DFT results

monoclinic zirconium oxide (No. 14), niobium-on-zirconium substitution, charge -1, spin 1, about C1 symmetry, nucleus: Nb with 7 O at 2.11 to 2.28 Å, part of the defect and with the most spin | r2SCAN on HSE06 geometries | atomic spin population (Voronoi partitioning) 1.392 electrons
non-crystalline In–Ga–Zn oxide with [In]:[Ga]:[Zn] = 2:1:2, Zn atom (bonded to 4 O; 3.62 Å from the defect) at interstitial H (charge +1; as a hydroxyl; nearest metals Ga at 2.5 Å, Ga at 2.5 Å, Zn at 2.6 Å, In at 2.7 Å and In at 2.7 Å) | DFT-r2SCAN (remark: such values missed their lab check; a learned potential made the glass; includes a lasting rearrangement of the glass) | C_Q(⁶⁷Zn) 25.3 MHz | η_Q 0.65
Al diffusion along the Σ3 (110) twist grain boundary in bcc Mo | DFT-PBEsol (remark: the same calculation in r2SCAN missed its lab check) | migration energy of the Al–vacancy pair on Mo sites along [1-12] 1.28 eV | migration energy of the Al–vacancy pair on Mo sites along [1-1-1] 1.09 eV
O diffusion along the coincidence interface of Ir(111) with TiN(001), 16:11 heterointerface supercell, azimuthal angle 4.3°, misfit strain of 3.6% and 0.3% accommodated in TiN | RPBE (remark: the same calculation in r2SCAN missed its lab check; an idealized interface) | E_seg relative to the most stable bulk Ir site (negative = bound) -2.44 eV
gaseous Cu(nacnac)(N2), name: (N,N'-dimethyl-2,4-pentanediiminato)(dinitrogen)copper | ωB97X-D3(BJ) | ZPVE 5.516 eV
polar orthorhombic (Pca21) HfO2 with Sr on 6.25% of the cation sites and compensating vacancies on 3.12% of the O sites, (111) film at 0% biaxial strain, one quasi-random Hf30Sr2O62 cell, uniform polarization reversal through the tetragonal structure | r2SCAN+rVV10 (remark: the tetragonal structure is distorted) | mean anion displacement relative to the cations 0.461 Å | mean effective charge of an anion over its switching displacement -1.95 e
free-standing Hf0.5Zr0.5O2 slab (parent phase: tetragonal P42/nmc, orientation: (100), cation layers: 3), clean slab, Hf and Zr on alternating planes, indexed to a 3.6 × 3.6 × 5.2 Å bulk cell | r2SCAN+rVV10 (remark: not checked against measurements; the film left that phase as it relaxed, and what it became depends on the search) | ECoN in cation layer 2 (numbered from the side with the higher vacuum level) 5.0 | ECoN in cation layer 3 (numbered from the side with the higher vacuum level) 4.4
bare zinc-blende ZnS(110), surface Zn atom (bonded to 3 S, and to O of the adsorbate; 0.3 Å below the adsorbate-free surface's top heavy atom) beside intact adsorbed acetic acid, surface coverage 0.82 nm⁻² | HSE06 ΔSCF on r2SCAN+rVV10 geometries (remark: its lab check passed, but had no case like this) | binding energy offset of the zinc 2p3/2 photoemission peak from the substrate's own peak -0.21 eV
amorphous In-Ga oxide (In:Ga = 3:1), O atom (of a hydroxyl; neighbours In at 2.14 Å (which has 6 O), In at 2.16 Å (5 O); H at 0.991 Å; 0.99 Å from the defect) at interstitial H (charge -1; as a hydroxyl; nearest metals Ga at 2.4 Å, In at 2.4 Å, In at 2.5 Å, In at 2.7 Å and In at 3.5 Å) | DFT-r2SCAN (remark: not checked against measurements; a learned potential made the glass; metals trap two of the electrons, and in HSE06 such forms are almost never as stable as charge +1; includes a lasting rearrangement of the glass; without the cell's charged background, about 0.2 eV higher per unit of positive charge; with the core hole its sign may differ) | initial-state O 1s binding energy relative to the average for oxygen in the defect-free film 0.59 eV | initial-state ΔBE(O 1s) vs. the same atom without the defect 0.86 eV
OH/H-terminated Ge(100)-(2×1) (one of each per dimer, all OH on the same side of the dimer row), band of the rock of CH3 bonded to C (mixed with the rock of CH3 bonded to N; C-C stretch of CH3 bonded to C; the higher in wavenumber of 2 such; 4 modes per cell) at the reacting site after the step O-H* + Hf(NEtMe)4 → O-Hf(NEtMe)3* + HNEtMe, 1.3 nm² surface cell | rev-vdW-DF2 (remark: not checked against measurements; the product may have lower forms) | IR intensity per cell with the field normal to the surface 11 km/mol
elementary step *SiI2N(C(CH3)(NCH(CH3)2))(CH(CH3)2) → *SiIN(C(CH3)(NCH(CH3)2))(CH(CH3)2) + *I on the Co/Si termination of CoSi2(110) | harmonic transition-state theory on rev-vdW-DF2 (remark: this method missed its lab check on barriers; the saddle has no imaginary mode on a rigid slab) | log10(k_f/s⁻¹) at 200 °C 11.0 | log10(k_f/s⁻¹) at 300 °C 11.3 | log10(k_f/s⁻¹) at 400 °C 11.5 | base-10 logarithm of the per-site reverse rate constant in s⁻¹ at 300 °C and unit coverages 8.7
single-layer PbS with the SnS-type structure, initialized with a polar distortion and relaxed | DFT-r2SCAN (remark: not checked against measurements; it has no polar well) | valence band edge E_v relative to the vacuum above the top surface -4.633 eV | CBM energy referenced to the top-surface vacuum level -2.518 eV
erbium-doped ZrO2 in the polar Pca2_1 phase, Er on 6.25% of cation sites with compensating V_O on 1.56% of O sites, (001) film with ε_xx = ε_yy = -2% in the film plane, one Zr30Er2O63 SQS supercell, all polar units switched together via the tetragonal phase | DFT-r2SCAN (remark: not checked against measurements) | ΔE_sw (switching barrier) 31.8 meV per formula unit | energy of the switched state referenced to the as-built state, dopants staying on the same sites 14.3 meV per formula unit | half the switched polarization along c 52.7 μC cm⁻²
amorphous Ru54W36N10 (a-Ru54W36N10), melted and then quenched | DFT-PBEsol (remark: not fully relaxed; a learned potential made the glass) | DOS at the Fermi level 0.77 states/(eV atom)
α-cristobalite SiO2(101) with 4.9 single silanols per nm², reaction O-W(NtBu)2(NMe2)* + H → O-W(NtBu)2* + HNMe2 (ligand's removal by a hydrogen atom; following O-H* + W(NtBu)2(NMe2)2 → O-W(NtBu)2(NMe2)* + HNMe2; the grafted W is bonded to one O of the surface), 1.63 nm² cell | transition-state theory on RPBE//r2SCAN+rVV10 (remark: not checked against measurements; the surface has already gained unpaired spins) | lg(k/s⁻¹) for passage over the barrier from the adsorbed state at 100 °C 8.3 | lg(k/s⁻¹) for passage over the barrier from the adsorbed state at 200 °C 9.3 | lg(k/s⁻¹) for passage over the barrier from the adsorbed state at 300 °C 10.0 | lg(k/s⁻¹) for passage over the barrier from the adsorbed state at 400 °C 10.5
SiO2/Si(001) interface, Si atom (bonded to 1 O at 1.69 Å and 3 Si at 2.35 to 2.36 Å; 1.7 Å from the defect's centre; 0.7 Å into the Si from the interface) at a regular Si-Si bond with added F (charge -1; 0.3 Å into the amorphous SiO2 from the interface) in a stack | PBEsol ΔSCF on HSE06 geometries (remark: atoms' shifts narrowly missed their lab check; one small model of the interface; the passivant doesn't stay bonded at the defect; the frozen core made Si's shifts 12% too large in test molecules) | Si 2p CLS vs. the average BE inside defect-free Si 0.54 eV | ΔE_init(Si 2p) relative to the mean binding energy inside the defect-free Si 0.12 eV | total minus initial-state Si 2p binding energy shift, both relative to the interior average of the defect-free Si 0.42 eV
zinc(II) oxide, iridium-on-zinc substitution, total magnetization (μB): 2 for q = +1, 3 for q = 0 | DFT-r2SCAN (remark: one charge would lose its carrier to a band; one vibration describes it poorly; such barriers missed their lab check, and real ones can be far lower) | ΔE_b for electron capture, q = +1 (classical, from potential energy curves along the configuration coordinate) 0.81 eV | E_b,p (classical, CC diagram, q = 0 before capture) 0.15 eV
aqueous [Ag(C2H8N2)2]⁺, roughly tetrahedral, singlet, ligand bound by 4 amine N; ligand, in any protonation state: ethylenediamine | B3LYP-D4/C-PCM with no outer waters | shortest amine N–Ag bond 2.379 Å | longest Ag–N_amine bond length 2.410 Å
substitutional fluorine impurity (F_O) in amorphous In-Ga-Zn-O of composition In:Ga:Zn = 2:3:1 | DFT-r2SCAN (remark: a learned potential made the glass; not checked against measurements; a lower hop is often missed; one hop doesn't show how mobile it is) | site-to-site σ of the lowest single-hop barrier, F moving in charge state +1 0.60 eV
α-aluminium oxide, pair made of a native oxygen interstitial and a gallium-on-aluminum substitution, charge -1, spin 1/2, about C1 symmetry, nucleus: Al with 6 O at 1.83 to 2.05 Å, 1.85 Å from the atom with the most spin | DD-PBE0 on HSE06 geometries (remark: this charge is never the stable one; the isotropic part lacks core polarization) | isotropic ²⁷Al HFCC -13.7 MHz | ²⁷Al anisotropic hyperfine constant b (A∥ = a + 2b) 0.77 MHz
cleavage of the Sc–O bond by HCl in water for the Sc(OH)F(H2O)-OSc(OH)2(H2O) cluster model of Sc2O3, with 3 extra explicit solvent waters and 1 molar etchant (already assembled), an alternative to the lowest-lying pathway found, new ligand first attaches to the metal center | ωB97M-V/SMD//B3LYP-D4 (remark: this method missed its lab check; the metal has fewer neighbors than in many solids, so may react far more easily than its film; the metal may hold too few waters; ωB97M-V's barriers on metals are below measured ones; forms with a further bridge, which can be much lower, were left out) | ΔG‡ at 25 °C (maximum rise in G from the reactants or any prior minimum) 59.7 kJ/mol
Ge vacancy near the SiO2/Si0.5Ge0.5(001) interface (Si0.5Ge0.5 strained to Si), d = 2.0 Å into Si0.5Ge0.5, interface 2, 1 Ge + 3 Si neighbours bonded to the site, E_F at VBM of Si0.5Ge0.5, Ge reference | DFT-HSE06 (remark: one site in one model; the defect moves or rebonds away from this site; its rebonding leaves an atom further out short of a bond; not converged with the cell's size; not checked against measurements) | formation energy, charge state -3 4.69 eV
trigonal Ni2Al3 (No. 164), fluorine hopping between interstitial positions, direction of maximum diffusivity, lying in (001), in 1 bar HF + 1 bar H2, extrapolated from the dilute limit ignoring compound formation | PBEsol + harmonic transition-state theory on rescaled r2SCAN geometries and vibrations (remark: not checked against measurements; the barrier within one plane is at rougher settings; one saddle of the network is mostly a move of host atoms, with an assumed prefactor; one hop wasn't confirmed by a DFT saddle, so a barrier may be higher; reaching this path from the most stable site may cost more) | log10 permeability in atoms/(m·s) at 100 °C 0.8 | log10 permeability in atoms/(m·s) at 400 °C 8.3 | log10 permeability in atoms/(m·s) at 800 °C 11.9
non-crystalline In-Zn oxide of metal composition In:Zn = 1:5, Zn atom (bonded to 4 O; 3.94 Å from the defect) at an O vacancy (charge +2; the missing O was bonded to 4 Zn; nearest metals Zn at 1.9 Å, Zn at 1.9 Å, Zn at 2.1 Å, Zn at 2.3 Å and Zn at 3.4 Å) | DFT-r2SCAN (remark: such values missed their lab check; a learned potential made the glass; includes a lasting rearrangement of the glass) | C_Q(⁶⁷Zn) 25.0 MHz | η_Q 0.07
a Si dangling bond (backed by two Si and one O) near the interface of HfO2/SiO2 on Si(001) (model 2), 0.5 Å into the Si from interface 1, the upper (001) face of Si against SiO2, total charge 0, reaction: Si• + H2O → Si-OH + H | r2SCAN+rVV10 (remark: one path at one site in one model; the released atom ends up bonded, not free; not checked against measurements) | relative energy of the initial state (zero: separated neutral dangling bond and H2O gas molecule) -0.52 eV | E_TS − E(DB⁰) − E(H2O, gas) -0.14 eV | final-state energy on the reaction path, measured from the unreacted neutral dangling bond and isolated H2O -2.17 eV
tetragonal ordered In0.5Al0.5P (No. 115), silicon-on-phosphorus substitution, μ_i = μ_i(pure element) for every species | DFT-HSE06 (remark: not converged with the cell's size; not checked against measurements) | E_form at the VBM (q = +1) 2.42 eV
one Mn atom on free-standing graphene with a four-atom hole (one C and its three neighbours) whose 6 rim atoms each carry one H | RPBE on r2SCAN+rVV10 geometries (remark: the same calculation in r2SCAN+rVV10 missed its lab check) | transition-state energy for penetration relative to the free atom -0.01 eV | E_TS for penetration vs. adatom on the pristine sheet -0.24 eV
gaseous Cu2(C10H21N2)2 (C10H21N2 has SMILES CCC(C)N=C(C)[N-]C(C)CC), from the crystal with space group C2/c, 2 formula units per primitive cell, an ordered model of a disordered crystal | rev-vdW-DF2 | lowest normal-mode frequency (harmonic) 2 cm⁻¹
the reaction HCOOH* → HCOO* + H* on Rh(111) precovered with 9.9 F per nm², 1.01 nm² cell | optB88-vdW//rev-vdW-DF2 (remark: the same calculation in rev-vdW-DF2 missed its lab check on clean surfaces' barriers; the barrier may be too high, as the path starts above the reactants' lowest state) | E_TS − E_IS, with the adsorbed reactant as initial state 1.59 eV | reverse reaction barrier with respect to separately adsorbed products 1.05 eV
freestanding (-111)-oriented monoclinic Hf0.5Zr0.5O2 (P21/c) thin film with a thickness of 6 cation layers, Hf and Zr in alternate planes, bare, doped with 1 Ta for Hf and 1 N for O per 44 Å² cell, dopants in the outermost cation layer | PBEsol on r2SCAN+rVV10 geometries (remark: the same calculation in r2SCAN+rVV10 missed its lab check) | energy of segregation from the centre of the film (negative if favourable) -0.419 eV per Ta
C_O + H near the interface of amorphous Al2O3 on amorphous In3GaZn2O8, 2.3 Å deep in a-In3GaZn2O8, measured from interface 1 | DFT-HSE06 (remark: one site in one model; a metastable level; the glass itself may hold the carrier; includes a wider rearrangement of the stack; its depth differs with its charge; this method missed its lab check) | E_t − E_v (+2/+1), a-In3GaZn2O8 1.68 eV
cubic elemental iron (No. 229), under (123)[11-1] shear, all other stress components relaxed | RPBE (remark: functionals differ widely for this metal) | shear force per unit deformed area at 1.4% shear strain 0.93 GPa | shear force per unit deformed area at 3.5% shear strain 2.30 GPa | shear force per unit deformed area at 7% shear strain 4.28 GPa | shear force per unit deformed area at 10.5% shear strain 6.00 GPa | shear force per unit deformed area at 14% shear strain 7.52 GPa | shear force per unit deformed area at 17.5% shear strain 8.46 GPa